Calculated properties

## rhombohedral Ni2SnPbO6 (R3, #146)
r2SCAN+rVV10 results
remark: doubtful: the cell and its end members may not have kept one structure
energy of mixing from NiSnO3 and NiPbO3 in the R-3 structure: 6.664 meV/atom